We ran rev-vdW-DF2 on the band of the bend of SiH bonded to Ge and two Si (2 modes per cell) beside the reacting site before the step SiHCl3(g) → SiHCl2* + Cl* (at two bonded surface atoms (bare Ge and bare Ge)) on otherwise hydrogen-terminated Si(110) surface (1.3 nm² surface cell) and found that its intensity-weighted centroid of the harmonic frequencies is 594 cm^-1. When the band of the symmetric N-H stretch of hydrogen-bonded NH2 bonded to Si (2 modes per cell) at the reacting site before the step N-H* + SiMe3(NMe2) → N-SiMe3* + HNMe2 on β-Si3N4(10-10) with 4.5 NH2/nm² and 4.5 NH/nm² (1.3 nm² surface cell) is calculated with rev-vdW-DF2 (remark: such values missed their lab check in r2SCAN+rVV10), the intensity-weighted centroid of the harmonic frequencies is 3307 cm^-1. When the band of the skeletal bend at CH bonded to two C and Ru (mixed with the bend of CH bonded to two C and Ru; skeletal bend at Ru bonded to two C and 9 Ru; the higher in wavenumber of 2 such; one mode per cell) at the reacting site after the step C5H5* → C5H4* + H* (earlier: Cp is adsorbed alone) on clean Ru(0001) surface (1.0 nm² surface cell) is calculated with r2SCAN+rVV10 (remark: such values missed their lab check in r2SCAN+rVV10; the product may have lower forms), the harmonic wavenumber is 787 cm^-1. We ran r2SCAN+rVV10 on a gain peak (mostly the O-H stretch of hydrogen-bonded OH bonded to two Hf; the higher in wavenumber of 2 such) in the infrared difference spectrum (after less before, reacting groups only, field normal to the surface, 20 cm-1 line width) of the step O-H* + SiCl4 → O-SiCl3* + HCl on hydroxylated monoclinic HfO2(-111), with 2.3 terminal OH and 2.3 bridging OH per nm² (1.3 nm² cell) (remark: such values missed their lab check in r2SCAN+rVV10; the product may have lower forms) and found that its harmonic wavenumber is 3433 cm^-1. We ran DFT (PBEsol) on substitutional P on the Se site paired with substitutional Nb on the W site in 2H-Se2W (2H polytype, at the measured lattice, charge 0, Cs symmetry, local vibrational mode: the 2nd highest of 3) and found that its harmonic wavenumber is 355 cm^-1. When the band of the antisymmetric C-H stretch of CH3 bonded to three Mo (the lower in wavenumber of 2 such; one mode per cell) at the reacting site after the step NMe2* → NMe* + CH3* (earlier: NMe2 is adsorbed alone) on clean Mo(110) surface (1.1 nm² surface cell) is calculated with r2SCAN+rVV10 (remark: such values missed their lab check in r2SCAN+rVV10; the product may have lower forms), the harmonic wavenumber is 2773 cm^-1, the anharmonic frequency (Morse estimate) is 2619 cm^-1 and the harmonic wavenumber with deuterium substituted for hydrogen is 2045 cm^-1. When an O interstitial paired with substitutional B on the Si site in zinc-blende GeSi (F-43m, No. 216) (an ordered alloy, charge -1, C1 but nearly Cs symmetry, local vibrational mode: the 2nd highest of 6, mainly a stretch of Ge-B) is calculated with HSE06 at r2SCAN's lattice (remark: the structure may be metastable in r2SCAN), the harmonic vibrational frequency (64-site supercell, single k-point) is 616 cm^-1. When a Li interstitial paired with substitutional B on the Ga site in wurtzite GaN (charge +1, Cs symmetry, local vibrational mode: the 7th highest of 9, in a phonon gap) is calculated with r2SCAN meta-GGA (remark: its lab check passed, but had no case like this), the harmonic wavenumber is 426 cm^-1, the ω_harm (⁶Li substituted for ⁷Li at the defect Li) is 427 cm^-1 and the harmonic vibrational frequency with the defect's ¹¹B replaced by ¹⁰B is 432 cm^-1. We ran rev-vdW-DF2 on the band of the Si-O stretch of O bonded to Mo and Si (mixed with the Si-O stretch of OH bonded to Si; Mo-O stretch of O bonded to Mo and Si; one mode per cell) at the reacting site after the step O-MoCl4* + N2H4 → O-MoCl3(NHNH2)* + HCl (earlier: MoCl5 binds at O-H and loses Cl as HCl) on alpha-cristobalite SiO2 (101) surface carrying 4.9 × 10¹⁴ single silanols/cm² (1.6 nm² surface cell) (remark: such values missed their lab check in r2SCAN+rVV10; the product may have lower forms) and found that its harmonic wavenumber is 958 cm^-1. We ran DFT (PBEsol) on the band of the antisymmetric deformation of CH3 bonded to N (3 modes per cell) at the reacting site after the step SiMe3(NMe2) → SiMe3* + NMe2* on InP(110), clean surface (1.5 nm² surface cell) (remark: the product may have lower forms) and found that its intensity-weighted centroid of the harmonic frequencies is 1419 cm^-1. When the band of the wag of CH2 bonded to two C (one mode per cell) at the reacting site after the step O-H* + Si(nPr)Cl3 → O-Si(nPr)Cl2* + HCl on hydroxylated α-Al2O3(0001) surface with 15.3 bridging OH groups per nm² (1.4 nm² surface cell) is calculated with r2SCAN+rVV10 (remark: such values missed their lab check in r2SCAN+rVV10; the product may have lower forms), the harmonic wavenumber is 1369 cm^-1. We ran DFT (PBEsol) on the band of the bend of CH bonded to two C and Ru (the 6th highest in wavenumber of 6 such; 3 modes per cell) at the reacting site after the step Ru(EtCp)2 → C14H17Ru* + H* (Ru(EtCp)2 dissociates at a C-H bond of an ethyl's CH3) on Ir(111), with a quarter layer of O in fcc hollows (2×2) (1.0 nm² surface cell) (remark: such values missed their lab check in r2SCAN+rVV10; the product may have lower forms) and found that its intensity-weighted centroid of the harmonic frequencies is 790 cm^-1. We ran rev-vdW-DF2 on the band of the antisymmetric La-O stretch of O bonded to three La and Mo (mixed with the bend of OH bonded to three La; skeletal bend at Mo bonded to Cl and four O; one mode per cell) at the reacting site after the step O-H* + MoO2Cl2 → O-MoO2Cl* + HCl on hydroxylated hexagonal La2O3(0001) surface with 10.0 OH/nm² (1.2 nm² surface cell) (remark: such values missed their lab check in r2SCAN+rVV10; one of several forms of this termination; the product may have lower forms; less sure, as it couples to atoms that were held) and found that its harmonic wavenumber is 447 cm^-1. We ran HSE06 at r2SCAN's lattice on substitutional vanadium on the Si site paired with C on the Si site in 4H-CSi (4H polytype, charge -1, C1 symmetry, local vibrational mode: the 2nd highest of 5 found about its light atoms, mostly of atoms other than the defect's C, in a phonon gap) (remark: its lab check passed, but had no case like this; the defect has a further local mode, which wasn't calculated) and found that its harmonic vibrational frequency (96-site supercell, single k-point) is 714 cm^-1. We ran r2SCAN meta-GGA on a vacancy of As next to interstitial H in zinc-blende AlAs (F-43m) (charge -1, Cs symmetry, local vibrational mode: the 5th highest of 5, mostly of atoms other than the defect's H, in a phonon gap) (remark: its lab check passed, but had no case like this) and found that its harmonic wavenumber is 228 cm^-1. When the band of the antisymmetric N-C stretch of CH3 bonded to N (one mode per cell) at the reacting site after the step Ge-H* + SiMe3(NMe2) → Ge-NMe2* + SiHMe3 on H-passivated Ge(100)-2×1 surface made up of H–Ge–Ge–H dimers (1.3 nm² surface cell) is calculated with rev-vdW-DF2 (remark: the product may have lower forms), the harmonic wavenumber is 1156 cm^-1.